Computed values

formula & symmetry & theory & result \\
\hline
Cu$_{2}$BaSiS$_{4}$ & I222, orthorhombic & DFT-r2SCAN & electron m* (∥ c) 0.34 m_0; electron m* (∥ a) 0.50 m_0; b-axis electron effective mass 0.65 m_0 \\
InPt$_{7}$Sb$_{2}$ & I4/mmm, tetragonal & DFT-r2SCAN & interband contribution to ε$_{2}$ at 3 eV 12; interband contribution to ε$_{2}$ at 5 eV 6.8 \\
AlNi$_{6}$Nb & P4/mmm, tetragonal & DFT-r2SCAN & ρ × λ (worst axis) 50.2 ×10⁻¹⁶ Ω m² \\
Sr2RhCu & Amm2 & DFT-r2SCAN & absorption cross section per particle volume (C$_{abs}$/V) for a small sphere immersed in water, 400 to 700 nm 21 μm²/μm³; absorption cross section per particle volume (C$_{abs}$/V) for a small sphere immersed in water, 700 to 1350 nm 7.6 μm²/μm³ \\
Ru$_{6}$TaHf$_{5}$ & Immm, orthorhombic & DFT-r2SCAN & C11 350 GPa; C12 131 GPa; C13 174 GPa; C22 393 GPa; C23 130 GPa; C33 349 GPa \\
Ti10Sn3Bi3 & P-62m & DFT-r2SCAN & D(E$_{F}$) 0.59 per eV per atom \\
RuC$_{4}$O$_{4}$F$_{6}$ & P-1, triclinic & r2SCAN+rVV10 & C11 47.6 GPa; C12 7.7 GPa; C13 10.1 GPa; C22 28.8 GPa; C23 9.1 GPa; C33 17.6 GPa \\
Zn$_{10}$Cu$_{2}$La & Fmmm, orthorhombic & DFT-r2SCAN & 450 nm reflectance 70 %; 550 nm reflectance 71 %; 633 nm reflectance 68 %; 650 nm reflectance 68 % \\
Sr(SH)$_{2}$·2H$_{2}$O & C2/m, monoclinic & DFT-HSE06 & theoretical bandgap energy 5.0 eV \\
Ga$_{8}$Cu$_{3}$Pt$_{2}$ & Cmmm, orthorhombic & DFT-r2SCAN & average Bader volume of Pt 23.0 Å^3; average Bader volume of Cu 13.7 Å^3; average Bader volume of Ga 14.9 Å^3 \\
Ag6MgBr8 & Fm-3m & DFT-HSE06 & theoretical smallest direct gap 2.19 eV; theoretical energy gap including spin-orbit interaction 2.14 eV \\
NiGaTe2 & I-42d & r2SCAN+rVV10 & mean net atomic charge of Ni from Bader analysis 0.06 e; mean net atomic charge of Ga from Bader analysis 0.59 e; mean net atomic charge of Te from Bader analysis -0.32 e \\